{"formula": "MoW2VS8 (molybdenum tungsten vanadium sulfide)", "sg": "No. 25", "xc": "DFT (PBE)", "remark": "doubtful: it includes the strain energy of another functional's geometry", "mixing energy relative to W3VS8 and Mo3VS8 in the Pmm2 structure [meV atom⁻¹]": -2.713}